First-principles data

gas-phase EI fragmentation Ga(OH2) + e⁻ → [H2O]⁺ + Ga + 2e⁻ / ωB97M-V//ωB97X-D3(BJ) (remark: not checked against measurements) / 0 K thermochemical threshold energy 12.65 eV
amorphous SiO2 with 4.1 OH per nm², reaction [C2H3O2]* + Hf(MeCp)2Me2 → Me* + [C2H3O2]Hf(MeCp)2Me (Hf(MeCp)2Me2 = dimethylbis(methylcyclopentadienyl)hafnium) at a full inhibitor layer of acetic acid (bound by AcOH + OH* → C2H3O2* + H2O; 3.4 per nm²), 1.45 nm² cell / r²SCAN+rVV10 (remark: an unconfirmed saddle; one patch of a glass that a learned potential made; the slab has a lower form) / net Bader charge of the reacting Si atom at the TS 3.25 e / net Bader charge of the reacting O atom at the TS -1.32 e / net Bader charge of the reacting Hf atom at the TS 2.20 e / net Bader charge of the reacting C atom at the TS -0.68 e
H transfer from adsorbed N2H4 to adsorbed acac, giving Hacac* + NH2NH*, on Ru(10-15), Hacac: acetylacetone (enol), acac: acetylacetonate / harmonic transition-state theory on RPBE//rev-vdW-DF2 / log₁₀(k1/s⁻¹), forward step, per site with θ = 1 for each adsorbed reactant, T = 200 °C 8.9 / log₁₀(k1/s⁻¹), forward step, per site with θ = 1 for each adsorbed reactant, T = 300 °C 9.6 / log₁₀(k1/s⁻¹), forward step, per site with θ = 1 for each adsorbed reactant, T = 400 °C 10.1 / log10 kb (s⁻¹ per site, unit coverages) at 300 °C 12.6
clean (110) facet of Mo, inhibitor layer of tris(dimethylamino)(methyl)silane (bound by SiMe(NMe2)3 → SiC5H15N2* + C2H6N*), 1.54 nm² supercell / optB88-vdW//r²SCAN+rVV10 (remark: r2SCAN+rVV10 missed its lab check on layers' densities and losses) / reaction energy per additional molecule on increasing the coverage from 0 to 0.7 nm⁻² -3.37 eV / reaction energy per additional molecule on increasing the coverage from 0.7 to 1.3 nm⁻² -2.78 eV / reaction energy per additional molecule on increasing the coverage from 1.3 to 2 nm⁻² 2.64 eV
gas-phase silylation SiH(N(CH3)2)3 + SiH4 → CH3N(CH3)SiH(SiH3)N(CH3)CH3 + HN(CH3)2 / ωB97X-D3(BJ) / Si-Si distance (new bond in the first product) 2.34 Å / Si-Si Mayer bond order (new bond in the first product) 0.93 / first-product Hirshfeld net charge on the reaction-site Si 0.31 e / new H–N bond length in the second product 1.01 Å / Mayer bond index for the H-N bond formed in the second product 0.98
AlAs, Li replacing Al, q = -2, defect density 1×10²⁰ cm⁻³, without phonon-carrier scattering / HSE06 (partly with r²SCAN force constants) + T-matrix and Boltzmann transport (remark: the same calculation in r2SCAN missed its lab check on dopants that give free carriers; the defect's scattering is probably a little low; the change in the bonds probably reaches beyond the atoms calculated) / lattice thermal conductivity reduction at room temperature 61 % / defect contribution to the thermal resistivity at room temperature 16 m K/kW
clean Al0.5Ga0.5As(110), reaction PH3(g) → PH2* + H* (dissociative adsorption; PH2 goes to the Ga atom and H to the As atom) at two bonded surface atoms (bare Ga and bare As), 1.36 nm² cell / transition-state theory on ωB97M-V//r²SCAN+rVV10 (remark: r2SCAN+rVV10 missed its lab check on barriers; one random arrangement of the alloy) / log10 r (r in s⁻¹ per free site), from the gas phase at 1 Torr and 400 °C -4.4 / log10 r (r in s⁻¹ per free site), from the gas phase at 1 Torr and 550 °C -3.1 / log10 r (r in s⁻¹ per free site), from the gas phase at 1 Torr and 700 °C -2.2 / log10[k(400 °C)/s⁻¹], starting from the adsorbed state 0.4 / log10[k(550 °C)/s⁻¹], starting from the adsorbed state 2.6 / log10[k(700 °C)/s⁻¹], starting from the adsorbed state 4.1
reaction ScI2(OH)(g) → ScI2(g) + OH(g) / B2GP-PLYP-D3(BJ)//ωB97X-D3(BJ) (remark: not checked against measurements) / bond dissociation energy (BDE) at 0 K 5.57 eV
F_O in amorphous In-Zn oxide (In:Zn = 5:1), at an O position whose bonds measured 1.86 and 1.98 Å to Zn and 2.04 Å to In before the defect was introduced / HSE06 (remark: a learned potential made the glass; not checked against measurements; one site in one model; the ion has left its site, so it's more like an interstitial near a neutral vacancy; includes a lasting rearrangement of the glass) / (+1/-1) defect level below the bottom of the conduction band -0.73 eV
the gas-phase reaction MoOBr4 + SiH4 → Mo(O)HBr3 + SiH3Br / ωB97M-V//PBE0-D3(BJ) (remark: not checked against measurements) / enthalpy of activation, ΔH‡, at T = 298 K for a single step, with separated reactants as the zero of enthalpy 82.6 kJ mol⁻¹ / ΔG^‡ at 298 K, 1 bar for one step, referenced to isolated reactants 125 kJ mol⁻¹ / ΔG^‡ at 500 K, 1 bar for one step, referenced to isolated reactants 154 kJ mol⁻¹ / ΔG^‡ at 700 K, 1 bar for one step, referenced to isolated reactants 184 kJ mol⁻¹
gas-phase dissociative ionization e⁻ + WO(OMe)2 → WO(OMe)⁺ + OCH3 + 2 e⁻ / CCSD(T)//ωB97X-D3(BJ) (remark: not checked against measurements; a ground state's spin is unsure) / 0 K thermochemical threshold energy 12.71 eV
amorphous multicomponent oxide with In, Ga and Zn cations in a mole ratio of 2:3:1, Ga atom (bonded to 4 O; 3.84 Å from the defect) at an O vacancy holding one H (charge -1; as H on metal; the missing O was bonded to 2 In, 1 Ga and 1 Zn; nearest metals In at 1.5 Å, In at 1.8 Å, In at 2.6 Å, In at 2.8 Å and Ga at 3.4 Å) / LAK on r²SCAN geometries (remark: such values missed their lab check; a learned potential made the glass; metals trap two of the electrons, and in HSE06 such forms are almost never as stable as charge +1) / nuclear quadrupole coupling constant C_Q of ⁷¹Ga 19.4 MHz